Computed values

ZnSe:I (F-43m, [I] = 1.4×10²¹ cm⁻³, 6.25% of the Se sublattice) (neutral dopants on a regular lattice, r2SCAN cell of the dopant-free crystal, SOC off) was studied in TASK on r2SCAN geometries (remark: not checked against measurements), where its zone-folding-corrected Fermi velocity ratio vF(doped)/vF(undoped band) equals 1.02, its band-unfolding weight on the Fermi surface equals 94 %, its I character of the band at the Fermi surface equals 2.2 % and its pre-doping band weight on the replaced atom at EF equals 2.7 %.
anatase TiO2 (I41/amd) with Cl/(Cl+O) = 3.12% (1.8×10²¹ cm⁻³) (neutral dopants repeated periodically, r2SCAN lattice constants of the undoped host, site symmetry m (Cs), SOC neglected) was studied in HSE06 on r2SCAN geometries (remark: not checked against measurements), where its zone-folding-corrected Fermi velocity ratio vF(doped)/vF(undoped band) equals 0.93, its band-unfolding weight on the Fermi surface equals 87 %, its Cl character of the band at the Fermi surface equals 0.2 % and its pre-doping band weight on the replaced atom at EF equals 0.1 %.
cubic SrTiO3 (Pm-3m) with Ce on 6.25% of the Ti sites (1.0×10²¹ cm⁻³) (periodic array of neutral dopants, at the undoped r2SCAN lattice, no spin-orbit coupling) was studied in TASK on r2SCAN geometries (remark: not checked against measurements; forms that distort the whole host were lower), where its conduction band velocity normalized to the undoped band's at the level one electron per dopant would reach (corrected for the dopant array's band folding) equals 1, its fraction of spectral weight remaining in the unfolded conduction band at the one-electron-per-dopant filling level equals 70 %, its cerium admixture in the conduction band at the level reached if each dopant gave one electron equals 0.4 % and its conduction-band character from the original atom on the dopant site before substitution, at the one-electron-per-dopant Fermi level equals 6.0 %.
cubic BN (F-43m) containing 5.3×10²¹ cm⁻³ substitutional Ge on B sites (6.25% site fraction) (neutral dopants on a regular lattice, r2SCAN cell of the dopant-free crystal, SOC off) was studied in LAK on r2SCAN geometries (remark: not checked against measurements), where its zone-folding-corrected Fermi velocity ratio vF(doped)/vF(undoped band) equals 1.01, its band-unfolding weight on the Fermi surface equals 93 %, its Ge character of the band at the Fermi surface equals 14 % and its pre-doping band weight on the replaced atom at EF equals 4.2 %.
B-doped InGaZnO4 (R3m, 6.25% of Ga sites, 7.7×10²⁰ cm⁻³) (crystal with separate Ga and Zn layers, neutral dopants in a periodic supercell, undoped r2SCAN lattice parameters, Cs site symmetry, without SOC) was studied in LAK on r2SCAN geometries (remark: not checked against measurements), where its conduction band velocity normalized to the undoped band's at the level one electron per dopant would reach (corrected for the dopant array's band folding) equals 1, its fraction of spectral weight remaining in the unfolded conduction band at the one-electron-per-dopant filling level equals 94 %, its boron admixture in the conduction band at the level reached if each dopant gave one electron equals 0.4 % and its conduction-band character from the original atom on the dopant site before substitution, at the one-electron-per-dopant Fermi level equals 1.0 %.
Within LAK on r2SCAN geometries, 2H-CdS (P6₃mc) doped with In at 6.25% of the Cd sites (1.2×10²¹ In per cm³) (periodically repeated neutral impurity, at the pure host's r2SCAN+rVV10 lattice constants, SOC not included) (remark: not checked against measurements; the mass is rough, as the band is strongly mixed) is found to have a zone-folding-corrected Fermi velocity ratio vF(doped)/vF(undoped band) of 0.94.
Within TASK on r2SCAN geometries, CdTe (F-43m) at a substitutional As doping level of 4.5×10²⁰ cm⁻³ (Te-site dopant fraction x = 3.12%) (periodically repeated neutral impurity, at the pure host's r2SCAN+rVV10 lattice constants, SOC not included) (remark: not checked against measurements) is found to have a zone-folding-corrected Fermi velocity ratio vF(doped)/vF(undoped band) of 0.98, a band-unfolding weight on the Fermi surface of 85 %, an As character of the band at the Fermi surface of 8.0 % and a pre-doping band weight on the replaced atom at EF of 2.6 %.
Within TASK on r2SCAN geometries, α-Ga2O3 (R-3c) with Al on 6.25% of the Ga sites (2.6×10²¹ cm⁻³) (periodic array of neutral dopants, at the undoped r2SCAN lattice, no spin-orbit coupling) (remark: not checked against measurements) is found to have a conduction band velocity normalized to the undoped band's at the level one electron per dopant would reach (corrected for the dopant array's band folding) of 0.99, a fraction of spectral weight remaining in the unfolded conduction band at the one-electron-per-dopant filling level of 98 %, an aluminum admixture in the conduction band at the level reached if each dopant gave one electron of 0.6 % and a conduction-band character from the original atom on the dopant site before substitution, at the one-electron-per-dopant Fermi level of 3.3 %.
Within r²SCAN, rutile GeO2:F (P42/mnm) with F_O on 2.08% of O sites, 1.5×10²¹ cm⁻³ (neutral dopants on a regular lattice, r2SCAN cell of the dopant-free crystal, SOC off) (remark: not checked against measurements) is found to have a zone-folding-corrected Fermi velocity ratio vF(doped)/vF(undoped band) of 0.99, a band-unfolding weight on the Fermi surface of 97 %, a F character of the band at the Fermi surface of 1.0 % and a pre-doping band weight on the replaced atom at EF of 0.9 %.
Within r²SCAN, GaSb (F-43m) at a substitutional Si doping level of 2.7×10²⁰ cm⁻³ (Sb-site dopant fraction x = 1.56%) (periodically repeated neutral impurity, at the pure host's r2SCAN+rVV10 lattice constants, SOC not included) (remark: not checked against measurements) is found to have a zone-folding-corrected Fermi velocity ratio vF(doped)/vF(undoped band) of 0.99, a band-unfolding weight on the Fermi surface of 99 %, a Si character of the band at the Fermi surface of 0.8 % and a pre-doping band weight on the replaced atom at EF of 1.2 %.
Within r2SCAN on r2SCAN+rVV10 geometries, 2H-MoS2 (space group P63/mmc) doped with 2.3×10²¹ cm⁻³ oxygen occupying 6.25% of the sulfur sites (ordered uncharged dopants in a bulk layered crystal, r2SCAN+rVV10-optimized lattice of the undoped material, spin-orbit effects ignored) (remark: not checked against measurements) is found to have a conduction band velocity normalized to the undoped band's at the level one electron per dopant would reach (corrected for the dopant array's band folding) of 0.79, a fraction of spectral weight remaining in the unfolded conduction band at the one-electron-per-dopant filling level of 92 %, an oxygen admixture in the conduction band at the level reached if each dopant gave one electron of 2.0 % and a conduction-band character from the original atom on the dopant site before substitution, at the one-electron-per-dopant Fermi level of 1.8 %.
oxygen-doped 2H-MoS2 (P63/mmc) at a doping level of 7.7×10²⁰ atoms/cm³ (2.08% S-site substitution) (ordered uncharged dopants in a bulk layered crystal, r2SCAN+rVV10-optimized lattice of the undoped material, spin-orbit effects ignored) was studied in LAK on r2SCAN+rVV10 geometries (remark: not checked against measurements), where its conduction band velocity normalized to the undoped band's at the level one electron per dopant would reach (corrected for the dopant array's band folding) equals 0.98, its fraction of spectral weight remaining in the unfolded conduction band at the one-electron-per-dopant filling level equals 85 %, its oxygen admixture in the conduction band at the level reached if each dopant gave one electron equals 0.9 % and its conduction-band character from the original atom on the dopant site before substitution, at the one-electron-per-dopant Fermi level equals 0.6 %.
F_O-doped MgZnO2 (Pmc2_1, 1.56% of O sites, 6.6×10^20 cm^-3) (ordered alloy, periodic array of neutral dopants, site beside 2 Mg and 2 Zn, at the undoped r2SCAN lattice, site symmetry m, no spin-orbit coupling) was studied in r²SCAN (remark: not checked against measurements; another form is close in energy, and other methods may prefer it), where its zone-folding-corrected Fermi velocity ratio vF(doped)/vF(undoped band) equals 0.99, its band-unfolding weight on the Fermi surface equals 98 %, its F character of the band at the Fermi surface equals 0.8 % and its pre-doping band weight on the replaced atom at EF equals 1.0 %.
Within r²SCAN, Cd-substituted GaAlAs2 (P-4m2, 12.5% of the Al sublattice, dopant concentration 1.4×10²¹ cm⁻³) (atomically ordered alloy, neutral dopants on a regular lattice, r2SCAN cell of the dopant-free crystal, SOC off) (remark: not checked against measurements; the mass is rough, as the band is strongly mixed) is found to have a zone-folding-corrected Fermi velocity ratio vF(doped)/vF(undoped band) of 0.95.
chlorine-doped cubic ZnS (space group F-43m), 1.56% S-site substitution, 4.0×10²⁰ cm⁻³ (neutral dopants on a regular lattice, r2SCAN cell of the dopant-free crystal, SOC off) was studied in r²SCAN (remark: not checked against measurements), where its zone-folding-corrected Fermi velocity ratio vF(doped)/vF(undoped band) equals 0.98, its band-unfolding weight on the Fermi surface equals 94 %, its Cl character of the band at the Fermi surface equals 1.7 % and its pre-doping band weight on the replaced atom at EF equals 0.9 %.
AlSb:Cd (F-43m, [Cd] = 1.1×10²¹ cm⁻³, 6.25% of the Al sublattice) (periodically repeated neutral impurity, at the pure host's r2SCAN+rVV10 lattice constants, SOC not included) was studied in LAK on r2SCAN geometries (remark: not checked against measurements), where its zone-folding-corrected Fermi velocity ratio vF(doped)/vF(undoped band) equals 0.98, its band-unfolding weight on the Fermi surface equals 71 %, its Cd character of the band at the Fermi surface equals 5.2 % and its pre-doping band weight on the replaced atom at EF equals 1.0 %.